Calculated properties

- BeHgS2 (Pna21), (100) surface, 12.8 Å film: HSE12s IP 6.7 eV
- MgCdZn3Te5, slab cut parallel to the (010) plane, about 9 Å thick (on the ordered crystal's own axes), with O for the outermost Te: HISS IP 6.0 eV
- NpO2 (Fm-3m), (110) surface, 7.5 Å film: r²SCAN IP 3.0 eV
- BeZn2S3 (Imm2), (010) surface, 11.0 Å film: r²SCAN IP 6.2 eV
- Cu2HgSiS4 (I-42m), (100) surface, 5.4 Å film: HSE06 IP 6.4 eV
- Mg2GeO4 (Fddd), (001) surface, 13.5 Å film: r2SCAN+D3(BJ)-ATM IP 7.0 eV
- SrIn2SnO6, (11-20) film, about 11 Å thick (on the ordered crystal's own axes), with Se for the outermost O: WC IP 6.2 eV
- HfFeGe(001) (P4/nmm, no. 129), 6.2 Å film: r2SCAN+rVV10 IP 3.6 eV
- CsTlCu2Cl4(010) (I222, no. 23), 7.9 Å film: HISS IP 7.4 eV
- AgNiO2 (silver nickelate) (C2/c, no. 15), (001) slab, 7.4 Å film: r²SCAN IP 5.2 eV
- Rb2PdI6 (rubidium hexaiodopalladate) (Fm-3m, no. 225), (111) slab, 6.4 Å film: r²SCAN IP 5.8 eV
- Ga3SeS2, Cd substituting for Ga (site 4 of 6) in a sheet, 1 in 18: HSE12s (remark: doubtful) IP 6.4 eV
- CsAgS3(001) (C2/c, no. 15), 10.3 Å film: PBEsol IP 4.6 eV
- rhombohedral indium monoselenide, 2D slab, 2 layers: r2SCAN+rVV10 IP 5.9 eV
- Al4PAs2Sb(100) (I-42m, no. 121), 14.4 Å film: PBEsol IP 5.0 eV
- ordered GaP0.4Sb0.6(11-20) (R3m, no. 160), 8.3 Å film: r²SCAN IP 5.0 eV
- YHBrI (P-3m1), sheet, 3 layers: HSE06+D3 (remark: doubtful) IP 6.6 eV
- BaSrCdAs2(110) (Cmc21, no. 36), 8.7 Å film: r2SCAN+D4 IP 2.9 eV
- Sr2CdAs2(100) (Cmc21, no. 36), 6.6 Å film: HLE16 IP 4.4 eV
- HgGeS (P3m1), (11-20) surface, 7.1 Å film: HSE06 IP 5.6 eV
- Lu2O2Se (P-3m1), (11-20) surface, 7.4 Å film: HSE12 IP 5.2 eV
- Cs2PtH4 (P42/mnm), (100) surface, 15.2 Å film: TPSS IP 4.1 eV
- BaCuPS4(100) (I-4, no. 82), 16.9 Å film: SCAN+rVV10 IP 5.0 eV
- Hg3STe2(010) (Cmc21, no. 36), 7.7 Å film: HISS IP 5.8 eV
- Ag2HgSiSe4 (I-42m), (100) surface, 14.6 Å film: HISS IP 6.6 eV
- InGaSTe, neutral Te-site vacancy in a sheet, 36-atom cell: PBEsol (remark: doubtful) IP 5.9 eV
- BaMgBiH (P3m1), (11-20) surface, 4.8 Å film: r²SCAN IP 3.8 eV
- ullmannite-type IrSbSe (P213), (001) surface, 6.2 Å film: vdW-DF-cx IP 4.9 eV
- ZnAlPS, slab cut parallel to the (11-20) plane, about 13 Å thick (on the ordered crystal's own axes), with N for the outermost P: LDA IP 5.5 eV
- Cs2MnBr6, slab cut parallel to the (111) plane, about 12 Å thick (on the ordered crystal's own axes), with K for the outermost Cs: HSE06 IP 7.0 eV
- orthorhombic bismuth manganite(100), 5.6 Å film: HISS (remark: doubtful: this k-mesh is coarse for a metal) IP 6.3 eV
- Sb6SSe3Te5 (Cm, no. 8), 2D slab, 2 layers: HISS (remark: doubtful) IP 5.2 eV